Simulation summary

DFT (PBEsol) gives Hf2TaSi9C12 [P31m] a computed band-gap energy of 0.00 eV.

DFT (r2SCAN) predicts that a Cu atom occupying a Hf lattice site (Cu$_{\mathrm{Hf}}$) in polar orthorhombic HfO$_{2}$ [Pca2$_{1}$, #29] (1 out of 8) has a computed width of the largest electronic gap close to E$_{F}$ of 3.989 eV and a computed HOMO-LUMO gap of 0.465 eV. Experiment gives undoped HfO2 (phase not stated) a band gap of 5.8 eV (approximate).

HSE06@PBE gives a (10$\bar{1}$0) slab of Ge$_{3}$Si [P6$_{3}$mc, #186] (3.5 Å layer with hydrogen surface passivation) a computed minimum direct band gap of 2.370 eV.

DFT (PBEsol) predicts that a neutral Al vacancy (V$_{\mathrm{Al}}$) (site 4 of 5) in WMoAl$_{10}$ [P312, #149] (supercell of 36 atoms) has a N(E) within ~0.4 eV of E$_{F}$ of 0.287 states/eV per atom.

DFT (PBE) gives a neutral O vacancy in delafossite CuRhO2 [R-3m] (under +3% of biaxial strain in the (0001) plane, 28-atom cell) a computed HOMO-LUMO gap of 0.688 eV.

DFT (LDA) predicts that Ti substituting for Y (site 4 of 4) in Y2ScAlN4 [R3m] (8.33% Ti) has a computed HOMO-LUMO gap of 0.000 eV.

HSE06@PBE gives the (110) surface of SrMgSe2 [P4/mmm] (5.9 Å film) a computed minimum direct band gap of 2.342 eV.

DFT (PBEsol) gives Pd$_{4}$Se [P$\bar{4}$2$_{1}$c, #114] a lattice constant a of 5.219 Å, a lattice parameter c of 5.636 Å, a crystal density of 10.92 g/cm^3, a mean nearest-neighbor separation of 2.454 Å and a shortest interatomic distance d$_{min}$ of 2.454 Å. When Pd4Se (P-421c) is measured, a = 5.234, c = 5.647 Å (tetragonal) and the density is 10.74 g/cm³ (pycnometry).

DFT (PBEsol) predicts that a Cl atom occupying a S lattice site (Cl$_{\mathrm{S}}$) (site 1 of 2) in Cd$_{3}$SSe$_{2}$ [Cm, #8] (1 out of 6) has a substitutional energy of 0.50 eV.

PBE+D3(BJ) predicts that TaIrS$_{4}$ [Pmn2$_{1}$, #31] (remark: doubtful: the gap is so narrow that the bands may be inverted) has an electron effective mass of 0.83 m_0.

DFT (r2SCAN) predicts that Zr$_{2}$Ti$_{2}$VN$_{5}$ [Imm2, #44] has a net spin moment of 0.16 μB/atom.

DFT (LDA) gives a neutral Mo vacancy (V$_{\mathrm{Mo}}$) (next to 6 S) in MoSSe [P$\bar{6}$m2, #187] (24-atom simulation cell, +0.8% equibiaxial strain parallel to (0001)) (remark: doubtful: the moment doesn't fit the electron count, so bands are partly filled on this k-mesh) a total spin moment m$_{s}$ of the cell of 1.163 μB and a largest atomic spin magnetic moment of 0.179 μB.

PET-OMat-S+D3(BJ) (machine-learned potential) predicts that BiSb$_{3}$S$_{3}$Te$_{3}$ [Cm, #8] has a Voigt–Reuss–Hill shear modulus of 17.51 GPa, an isotropic Young's modulus in the Voigt–Reuss–Hill (VRH) scheme of 44.83 GPa and a polycrystalline Poisson's ratio ν (Hill average) of 0.280.

DFT (PBEsol) predicts that a (110) slab of AuCu I (d$_{slab}$ = 12.1 Å) (remark: doubtful) has a N(E) within ~0.2 eV of E$_{F}$ of 0.257 states/eV per atom.

DFT (r2SCAN) predicts that Zr substituting for Ta (next to 3 C) in Ta4CN [P-3m1] (1 in 16) (remark: doubtful: it includes the strain energy of another functional's geometry) has a substitutional energy of -0.10 eV.

DFT (LDA) predicts that a 2D sheet of HfMoS$_{4}$ [Pm, #6] (2-layer stack) has a N(E) within ~0.2 eV of E$_{F}$ of 0.518 states/eV per atom.